First-principles data

Compound; Case; Functional; Remark; Result
O_i in amorphous InGaZnO4 generated with a cooling rate of 3 K/ps; site with a peroxide configuration at q = 0, O–Ga = 2.02 Å and O–In = 2.22 Å on one O, O–In = 2.16 and 2.24 Å on the other; r2SCAN meta-GGA; "a learned potential made the glass; not checked against measurements, and a related check on crystals missed; the RPA puts such levels lower in energy; one site in one model"; transition level (0/−2) below E_c 0.88 eV
N on O's site in amorphous In-Ga-Zn oxide (In:Ga:Zn = 3:1:2); at an O site originally bonded to Ga at 1.80 Å, In at 2.07 Å, In at 2.24 Å; HISS; "a learned potential made the glass; not checked against measurements, and a related check on crystals missed; one site in one model"; "transition level (+1/−1) below E_c 0.66 eV; transition level (+1/−1) above E_v 2.46 eV"
Ga on B's site in free-standing monolayer h-BN; -; dielectric-dependent range-separated hybrid r²SCAN; "the conduction band edge is a weakly bound state; such values missed their lab check"; acceptor level (0/−1) below E_c 2.12 eV
O vacancy holding one H in amorphous In-Zn oxide (In:Zn = 1:2); avg. over sites; HISS; "a learned potential made the glass; not checked against measurements; some of its traps are shallow in r2SCAN, and may ionise in a larger cell"; "transition level (+1/−1) below E_c -0.72 eV; (+1/-1) charge transition level below the conduction band minimum, after any downhill hop in each charge state -0.76 eV"
N on O's site in amorphous Ga2O3; at an O site originally bonded to Ga at 1.83 Å, Ga at 1.93 Å, Ga at 1.95 Å; HISS; "a learned potential made the glass; not checked against measurements, and a related check on crystals missed; one site in one model"; "transition level (+1/−1) below E_c 2.06 eV; transition level (+1/−1) above E_v 2.66 eV"
amorphous gallium zinc oxide (1:5 Ga:Zn) with one O replaced by Cl; avg. over sites; r2SCAN meta-GGA; "a learned potential made the glass; not checked against measurements; some of its traps are shallow in r2SCAN, and may ionise in a larger cell"; transition level (+1/−1) below E_c -0.42 eV
interstitial O2 in a-InGaZnO with In:Ga:Zn = 2:1:3; site adjoining a void, optimized at q = 0 to O2 of spin multiplicity 3, one O with a 2.63 Å bond to In, the other with no M–O bond; HISS; "a learned potential made the glass; not checked against measurements, and a related check on crystals missed; one site in one model"; "transition level (0/−2) below E_c 1.11 eV; acceptor level (0/−1) below E_c 1.06 eV; double acceptor level (−1/−2) below E_c 1.16 eV"
interstitial molecular O2 in amorphous indium gallium oxide (In:Ga = 1:1); averaged over void-adjacent sites; HSE06 hybrid DFT; "a learned potential made the glass; not checked against measurements, and a related check on crystals missed"; "transition level (0/−2) below E_c 0.58 eV; acceptor level (0/−1) below E_c 0.67 eV; double acceptor level (−1/−2) below E_c 0.47 eV"